First-principles data

Q: What does transition-state theory on optB88-vdW//r²SCAN+rVV10 give for the reaction O-H* + Ru(cymene)(chd) → O-Ru(cymene)(chd·H)* (Ru(cymene)(chd) = (1,3-cyclohexadiene)(p-cymene)ruthenium) at a full inhibitor layer of acetic acid (bound by AcOH + OH* → C2H3O2* + H2O; 0.7 per nm²) on methylated a-SiO2 (SiOCH model) with 2.8 Si-CH3 and 1.4 OH per nm² (1.45 nm² surface unit cell, gas-phase pressure of 10 Pa) (remark: not checked against measurements; from a constrained structure, not a true saddle; one patch of a glass that a learned potential made; the slab may have a lower form; with estimated vibrations)?
A: The Arrhenius activation energy of the reaction from the adsorbed state at 250 °C is 1.83 eV, the base-10 logarithm of the unimolecular rate constant from the adsorbed state in s⁻¹ at 250 °C is -5.8, the decadic logarithm of the reverse reaction rate constant, k in s⁻¹, at 250 °C is 0.2 and the log10(r_fwd / s⁻¹) per site at 250 °C, reverse reaction neglected is -11.5.

Task: estimate the transition-state theory on ωB97M-V//r²SCAN+rVV10 result for the reaction [C2H3O2]* + Mo(cht)(CO)3 → [C2H3O2]Mo(cht)(CO)2* + CO (Mo(cht)(CO)3 = tricarbonyl(cycloheptatriene)molybdenum) at a full inhibitor layer of acetic acid (bound by AcOH + NH2* → C2H3O2* + NH3; 4.3 per nm²), less one molecule per cell, on a-Si3N4 surface bearing 4.3 NH2 groups and 4.3 NH groups per nm² (1.16 nm² surface unit cell, gas-phase pressure of 10 Pa) (remark: not checked against measurements; an unconfirmed saddle; its edge-sharing tetrahedra may be unusually reactive; one patch of a glass that a learned potential made; the slab has a lower form; with estimated vibrations).
Answer: Arrhenius activation energy of the reaction from the adsorbed state at 250 °C 1.46 eV, base-10 logarithm of the unimolecular rate constant from the adsorbed state in s⁻¹ at 250 °C -1.4, decadic logarithm of the reverse reaction rate constant, k in s⁻¹, at 250 °C 4.5 and base-10 logarithm of the reactive sticking coefficient, 250 °C -11.2

Q: What does transition-state theory on optB88-vdW//r²SCAN+rVV10 give for the reaction MoOCl4 → MoOCl3* + Cl* on Al2O3 (amorphous, bare surface) (1.11 nm² surface unit cell, gas-phase pressure of 10 Pa) (remark: r2SCAN+rVV10 missed its lab check on sticking probabilities; one patch of a glass that a learned potential made; the adsorbed molecule has a nearly broken bond)?
A: The Arrhenius activation energy of the reaction from the adsorbed state at 250 °C is 0.81 eV and the base-10 logarithm of the unimolecular rate constant from the adsorbed state in s⁻¹ at 250 °C is 5.1.

Task: estimate the transition-state theory on r²SCAN+rVV10 result for the reaction O-H* + Hf(NMe2)4 → O-Hf(NMe2)3* + HNMe2 (Hf(NMe2)4 = tetrakis(dimethylamido)hafnium) at a full inhibitor layer of pyridine (bound by pyridine + H* → C5H6N*; 1.4 per nm²) on amorphous TiO2 surface bearing 4.1 OH groups per nm² (1.46 nm² surface unit cell, gas-phase pressure of 10 Pa) (remark: not checked against measurements; from a constrained structure, not a true saddle; one patch of a glass that a learned potential made; the reference layer relaxed to a lower form; with estimated vibrations).
Answer: Arrhenius activation energy of the reaction from the adsorbed state at 250 °C 0.57 eV, log10 of the frequency factor for reaction of the adsorbed molecule in s⁻¹ at 250 °C 13.1, base-10 logarithm of the unimolecular rate constant from the adsorbed state in s⁻¹ at 250 °C 7.6 and base-10 logarithm of the reactive sticking coefficient, 250 °C 0.0

Q: What does transition-state theory on HSE06-D3(BJ)//r²SCAN+rVV10 give for the reaction O-H* + SiMe2(nBu)(NMe2) → O-SiMe2(nBu)* + HNMe2 (SiMe2(nBu)(NMe2) = butyl(dimethylamino)dimethylsilane) on amorphous HfO2 surface bearing 6.7 OH groups per nm² (1.19 nm² surface unit cell, gas-phase pressure of 10 Pa) (remark: r2SCAN+rVV10 missed its lab check on sticking probabilities; crowded by its periodic images; one patch of a glass that a learned potential made)?
A: The Arrhenius activation energy of the reaction from the adsorbed state at 250 °C is 1.25 eV and the base-10 logarithm of the unimolecular rate constant from the adsorbed state in s⁻¹ at 250 °C is -0.1.

Task: estimate the transition-state theory on r²SCAN+rVV10 result for the reaction RuCp2 → C10H9Ru* + H* (by C-H scission; RuCp2 = bis(cyclopentadienyl)ruthenium) at a full inhibitor layer of butylphosphonic acid (bound by BuPO3H2 → PC4H10O3* + ½ H2; 5.7 per nm²) on bare ruthenium(0001) (1.57 nm² surface unit cell, gas-phase pressure of 10 Pa) (remark: not checked against measurements; a structure isn't fully relaxed; an inhibitor lifts off the surface, over an unknown barrier; from a constrained structure, not a true saddle; includes a rearrangement of the surface; the inhibitors move aside, over an unknown barrier; the reference layer relaxed to a lower form; with estimated vibrations).
Answer: Arrhenius activation energy of the reaction from the adsorbed state at 250 °C 5.06 eV, log10 of the frequency factor for reaction of the adsorbed molecule in s⁻¹ at 250 °C 12.1, base-10 logarithm of the unimolecular rate constant from the adsorbed state in s⁻¹ at 250 °C -36.7 and base-10 logarithm of the reactive sticking coefficient, 250 °C -47.6

Q: What does transition-state theory on r²SCAN+rVV10 give for the reaction HfCp(NMe2)3 → C11H22HfN3* + H* (by C-H scission; HfCp(NMe2)3 = (cyclopentadienyl)tris(dimethylamido)hafnium) at a full inhibitor layer of (dimethylamino)trimethylsilane (bound by SiMe3(NMe2) → SiC5H14N* + ½ H2; 2.0 per nm²) on bare tungsten(110) (1.48 nm² surface unit cell, gas-phase pressure of 10 Pa) (remark: not checked against measurements; the inhibitors move aside, over an unknown barrier; with estimated vibrations)?
A: The Arrhenius activation energy of the reaction from the adsorbed state at 250 °C is 1.03 eV, the log10 of the frequency factor for reaction of the adsorbed molecule in s⁻¹ at 250 °C is 8.2, the base-10 logarithm of the unimolecular rate constant from the adsorbed state in s⁻¹ at 250 °C is -1.7, the decadic logarithm of the reverse reaction rate constant, k in s⁻¹, at 250 °C is 3.3 and the base-10 logarithm of the reactive sticking coefficient, 250 °C is -15.3.

Task: estimate the transition-state theory on r²SCAN+rVV10 result for the reaction Ru(chd)(CO)3 → Ru(chd)(CO)2* + CO (Ru(chd)(CO)3 = tricarbonyl(1,3-cyclohexadiene)ruthenium) on amorphous Ta2O5 with 4.7 OH per nm² (1.27 nm² cell, gas at 10 Pa) (remark: this method missed its lab check on sticking probabilities; a lower path may exist; one patch of a glass that a learned potential made; the slab has a lower form).
Answer: Arrhenius activation energy of the reaction from the adsorbed state at 250 °C 1.59 eV, log10 of the frequency factor for reaction of the adsorbed molecule in s⁻¹ at 250 °C 13.0, base-10 logarithm of the unimolecular rate constant from the adsorbed state in s⁻¹ at 250 °C -2.3, decadic logarithm of the reverse reaction rate constant, k in s⁻¹, at 250 °C 9.7 and base-10 logarithm of the reactive sticking coefficient, 250 °C -11.0

Q: What does transition-state theory on rev-vdW-DF2//r²SCAN+rVV10 give for the reaction Mo(cht)(CO)3 → C10H7MoO3* + H* (by C-H scission, on the surface's metal atoms; Mo(cht)(CO)3 = tricarbonyl(cycloheptatriene)molybdenum) at a full inhibitor layer of acetic acid (bound by AcOH → C2H3O2* + ½ H2; 5.6 per nm²) on TiN(100) (clean surface) (1.78 nm² surface unit cell, gas-phase pressure of 10 Pa) (remark: not checked against measurements; from a constrained structure, not a true saddle; with estimated vibrations)?
A: The Arrhenius activation energy of the reaction from the adsorbed state at 250 °C is 3.98 eV, the base-10 logarithm of the unimolecular rate constant from the adsorbed state in s⁻¹ at 250 °C is -27.5 and the base-10 logarithm of the reactive sticking coefficient, 250 °C is -41.8.

Task: estimate the transition-state theory on optB88-vdW//r²SCAN+rVV10 result for the reaction HfCpCl3 → HfCl3* + C5H5* (HfCpCl3 = trichloro(cyclopentadienyl)hafnium) at a full inhibitor layer of acetylacetone (enol) (bound by Hacac → C5H7O2* + ½ H2; 2.7 per nm²) on bare copper(111) (1.48 nm² surface unit cell, gas-phase pressure of 10 Pa) (remark: not checked against measurements; from a constrained structure, not a true saddle; the inhibitors move aside, over an unknown barrier; with estimated vibrations).
Answer: Arrhenius activation energy of the reaction from the adsorbed state at 250 °C 1.01 eV, base-10 logarithm of the unimolecular rate constant from the adsorbed state in s⁻¹ at 250 °C 3.4 and log10(r_fwd / s⁻¹) per site at 250 °C, reverse reaction neglected -3.5

Q: What does transition-state theory on rev-vdW-DF2//r²SCAN+rVV10 give for the reaction [C4H12NSi]* + Ru(EtCp)2 → EtCp* + [C4H12NSi]Ru(EtCp)* (Ru(EtCp)2 = bis(ethylcyclopentadienyl)ruthenium) at a full inhibitor layer of bis(dimethylamino)dimethylsilane (bound by SiMe2(NMe2)2 + H* → SiC4H12N* + C2H7N; 2.3 per nm²) on hydroxylated m-ZrO2(-111) slab carrying 4.5 bridging OH per nm² (1.33 nm² surface unit cell, gas-phase pressure of 10 Pa) (remark: not checked against measurements; from a constrained structure, not a true saddle; the reference layer relaxed to a lower form; with estimated vibrations)?
A: The Arrhenius activation energy of the reaction from the adsorbed state at 250 °C is 5.72 eV, the base-10 logarithm of the unimolecular rate constant from the adsorbed state in s⁻¹ at 250 °C is -42.6 and the base-10 logarithm of the reactive sticking coefficient, 250 °C is -56.9.